Computed values

We ran a collision-limit estimate on CCSD(T)//PBE0-D3(BJ) on the gas-phase reaction As(OiPr)3 → As(OiPr)2 + OiPr (remark: not checked against measurements) and found that its log10 of an upper bound on the high-pressure rate constant in s⁻¹ at 200 °C is -17.1, its log10 of an upper bound on the high-pressure rate constant in s⁻¹ at 300 °C is -10.6 and its log10 of an upper bound on the high-pressure rate constant in s⁻¹ at 400 °C is -6.0. When Al6Re (Cmcm, #63) is calculated with r²SCAN with spin–orbit coupling (remark: not checked against measurements), the squared Drude plasma frequency (ħω_p)² along a is 5.95 eV², the squared Drude plasma frequency (ħω_p)² along b is 11.5 eV² and the (ħω_p,c)² is 12.3 eV². We ran HSE06 hybrid DFT on an O_i center in InGaZnO4 (P2/m, #10) (with its cations ordered, net spin 1 μB at charge +1 and 0 μB at charge 0) (remark: from an extrapolated curve; such values missed their lab check) and found that its reorganisation energy λ for q = +1, starting at the q = 0 equilibrium geometry is 1.20 eV and its S (q = +1, from the q = 0 geometry) is 35. When an Er_Al center in wurtzite AlN (P63mc, #186) (neutral, 1e20 defects/cm³, averaged over directions) is calculated with r²SCAN + T-matrix and Boltzmann transport (remark: this method missed its lab check), the κL reduction at 300 K is 67 % and the additional thermal resistivity at 300 K is 5.8 m K/kW. We ran r²SCAN+rVV10 on one Mo atom on free-standing monolayer 1H-MoTe2 with O in place of one Te of the upper face (at the transition state for passing through) and found that its sheet distortion energy (E_dist) is 1.97 eV. We ran HSE06 on r²SCAN+rVV10 geometries on Y-doped monoclinic HfO2 (P21/c) with Y on 6.25% of cation sites and charge-compensating vacancies on 1.56% of O sites (clamped to the polar phase's (001) plane at -2% biaxial strain, in its own lowest orientation, one quasi-random Hf30Y2O63 cell) (remark: not checked against measurements) and found that its calculated E_gap (counting any defect levels) is 5.14 eV. We ran transition-state theory on optB88-vdW//r²SCAN+rVV10 on bis(ethylcyclopentadienyl)ruthenium adsorbed on a full inhibitor layer of aniline (bound by aniline → C6H6N* + ½ H2; 1.9 per nm²), less one molecule per cell, on clean Ru(0001) (1.57 nm² cell) (remark: not checked against measurements; with estimated vibrations) and found that its molecular desorption activation energy from the local Arrhenius slope at 250 °C is 1.89 eV, its log10 of the rate coefficient for molecular desorption in s⁻¹ at 150 °C is -4.1, its log10 of the rate coefficient for molecular desorption in s⁻¹ at 250 °C is 0.3 and its log10 of the rate coefficient for molecular desorption in s⁻¹ at 350 °C is 3.2. When interstitial C in beta-Ga2O3 (C2/m) (charge +2, C1 symmetry, atom: the defect's C, with 2 O and 1 Ga as neighbours) is calculated with r2SCAN meta-GGA, the largest eigenvalue of the on-site force-constant matrix (all other atoms held fixed) is 65.1 eV/Å², the middle eigenvalue of the on-site force-constant matrix with all other atoms held fixed is 53.0 eV/Å² and the lowest eigenvalue of the single-atom Hessian (all other atoms frozen) is 9.23 eV/Å². When the O-site F dopant in amorphous InGaZnO (In/Ga/Zn = 2/3/1) (mean over 4 sites with 2 In + 2 Ga around the replaced O) is calculated with HSE06 hybrid DFT (remark: a learned potential made the glass; not checked against measurements; some of its traps are shallow in r2SCAN, and may ionise in a larger cell), the E_CBM - E(-/+) is -0.63 eV. We ran LAK with a full core hole on r²SCAN geometries on an O atom (neighbours Zn at 2.02 Å (which has 4 O), Zn at 2.05 Å (4 O), Zn at 2.11 Å (4 O), In at 2.13 Å (5 O); 2.62 Å from the defect) at an O vacancy (charge 0; the missing O was bonded to 2 In, 1 Ga and 1 Zn; nearest metals In at 1.7 Å, Zn at 1.9 Å, In at 2.5 Å, Ga at 2.6 Å and Zn at 3.5 Å) in amorphous In-Ga-Zn-O (In:Ga:Zn = 4:2:3) (1 eV broadening, energy scale calibrated to ZnO's measured peak) (remark: such values missed their lab check; a learned potential made the glass; it may ionize in a larger cell) and found that its oxygen K-edge XAS onset (0.25 Mb cross-section threshold) is 530.98 eV, its centroid energy of the O K-edge absorption spectrum between 528 and 548 eV is 538.33 eV, its 1st peak energy in O K-XANES (of 3 peaks) is 534.0 eV, its photon energy of O K-edge absorption peak 2 of 3 is 538.5 eV and its energy of the 3rd of 3 peaks in the O K-edge XAS spectrum is 542.2 eV. We ran DFT-LDA on rock salt-type AlN:Mg,Hf (12.5% Mg, 12.5% Hf, relative to all cations) (stress-free, one quasi-random Al36Mg6Hf6N48 cell) (remark: the same calculation in r2SCAN+rVV10 missed its lab check) and found that its E − Ewz is 60.6 meV per formula unit. When an O atom (neighbours Ga at 1.79 Å (which has 4 O), In at 2.08 Å (5 O), In at 2.12 Å (6 O)) in non-crystalline In-Ga oxide of metal composition In:Ga = 3:1 (defect-free, quenched sample 2, 1 eV broadening, energy scale calibrated to ZnO's measured peak) is calculated with LAK with a full core hole on r²SCAN geometries (remark: not checked against measurements; a learned potential made the glass), the X-ray absorption cross-section σ at O K-edge peak 1 of 4 is 1.08 Mb, the oxygen K-edge photoabsorption cross section at peak 2 of 4 is 0.77 Mb, the O K-edge NEXAFS cross section at the 3rd of 4 maxima is 0.54 Mb and the σ_abs at the 4th of 4 O K-edge maxima is 0.43 Mb. We ran ωB97M-V/SMD//B3LYP-D4 on the transition state in the aqueous cleavage of the Ge-H bond of Ge(SiH3)(OH)2-H (a cluster model of SiGe) by HF (3 further explicit waters, etchant at 1 mol/L, direct path with no adduct; at this point: Ge-F forms, Ge-H breaks and H transfer) and found that its WBI of the Ge–H bond to the leaving group is 0.34, its intrinsic atomic orbital (IAO) charge on the Ge center is 1.26 e, its charge of the departing H atom in the intrinsic atomic orbital basis is -0.23 e and its Ge-F Wiberg bond order (forming bond) is 0.48. When an Os_Si center in beta-Si3N4 (net spin 1 μB at charge -1 and 0 μB at charge -2, in a metastable form at charge -1) is calculated with HSE06 hybrid DFT (remark: one charge is never the lowest (negative U); the spin is unsure; such values missed their lab check), the spectral width of the emission at T = 0 K (e⁻ capture, initial q = -1) is 0.50 eV and the spectral width of the emission at T = 0 K (h⁺ capture, initial q = -2) is 0.48 eV. When the reaction Mo(CH2CHCH2)Cp(CO)2* → Mo(CH2CHCH2)Cp(CO)* + CO* on Mo(110) precovered with 1.7 CH2CHCH2 per nm² (1.75 nm² cell) is calculated with RPBE//rev-vdW-DF2, the transition-state level on the energy profile, with the gas-phase reactant as zero is -1.54 eV and the change in apparent activation energy relative to the clean surface, both measured from the gas phase is 0.39 eV. When Al- and Nb-codoped o-HfO2 (Pca2₁), Al at 6.25% and Nb at 6.25% of the cation sublattice (stress-free, one quasi-random Hf28Al2Nb2O64 cell) is calculated with DFT-LDA, the mean strain-clamped static permittivity, electronic plus ionic is 22.1, the κ along the long axis a (static, fixed strain) is 19.2, the εb at fixed strain (static) is 24.3 and the εcc(0) at fixed strain, c being the polar axis is 22.7.